Calculated properties

## amorphous Si₃N₄ with surface densities of 4.3 NH₂ and 4.3 NH per nm², SiH3Cl adsorbed, 1.16 nm² surface unit cell, gas-phase pressure of 10 Pa
transition-state theory on r2SCAN+rVV10 results
remark: not checked against measurements; one patch of a glass that a learned potential made; the slab has a lower form
log10 of the equilibrium fractional coverage by the intact molecule, ignoring reactions (250 °C): -5.6

## rutile stannic oxide, B(Sn) defect, net charge -1, off-centre B in the optimised geometry, akin to an interstitial with an adjacent vacancy
DFT (PBEsol) results
on-site force constant of B (softest direction): 11.5 eV/Å²
on-site force constant of B (intermediate direction): 38.0 eV/Å²
on-site force constant of B (stiffest direction): 38.2 eV/Å²

## MoSi₂ (C11b structure) with Mo replaced by Ta at the (112)[1-10] STGB, 4.89 solutes per nm² of boundary
r2SCAN + Landauer transport results
remark: this method missed its lab check on pure metals' clean boundaries; may not be converged; sensitive to the cell, as the crystal has few channels
specific resistance added to the clean boundary's: 32.1 fΩ m²
specific resistance: 47.0 fΩ m²
mean electron reflection probability: 86.0 %
Landauer conductance per area: 0.01830 ×10¹⁵ S/m²

## interstitial H in amorphous In-Ga-Zn oxide (In:Ga:Zn = 3:1:1), 168-atom sample no. 8, Fermi level at the conduction band minimum, against ½H2
HISS results
remark: a learned potential made the glass; not checked against measurements
formation energy at the most stable site (charge +1): -1.24 eV
formation energy at the most stable site (charge -1, counting only the hydride at -1): 0.76 eV

## free-standing monolayer 1H-MoS₂ with a 21.8°, S-S-bonded 5-7 tilt boundary and one adsorbed Sn atom
RPBE on r2SCAN+rVV10 geometries results
remark: the same calculation in r2SCAN+rVV10 missed its lab check
binding energy (at its deepest site, against the free atom, positive if bound): 1.74 eV
energy relative to an adatom on the pristine sheet (at its deepest site): -1.11 eV

## the gas-phase dissociative electron attachment e⁻ + TeBr(NH2) → Te(NH2) + Br⁻
B2GP-PLYP-D3(BJ)//ωB97X-D3(BJ) results
remark: not checked against measurements
thermochemical threshold energy at 0 K: -0.99 eV

## atomic N adsorbed on chlorinated monoclinic HfO2(-111), with 2.3 terminal Cl and 6.9 bridging Cl per nm², surface concentration 0.76E14 cm-2
RPBE-D3//r2SCAN+rVV10 results
remark: not checked against measurements; at best metastable, as a reacted form is lower in r2SCAN+rVV10
adsorption energy (negative if bound): -1.01 eV
adsorption energy (against half a free N2 molecule): 4.05 eV

## gaseous H3PO4, name: phosphoric acid
ωB97X-D3(BJ) results
shortest P-O bond length: 1.462 Å
longest P-O bond length: 1.588 Å
O-H bond length: 0.964 Å